Simulation summary

DFT (r2SCAN) run on rhombohedral Zr4N5 (R-3m), (0001) slab finished: surface energy σ = 0.70 J/m2
DFT (r2SCAN) run on orthorhombic Tm3Rh2Ge2 (Pbcm), (1 0 0) slab finished: vacuum work function = 3.30 eV